Formula  Symmetry  Theory  Formation energy [eV atom⁻¹]
PdIn6  P4/mmm  DFT (PBEsol)  -0.13
WMo$_2$S$_2$Se$_4$  Cm, #8  rev-vdW-DF2  -0.76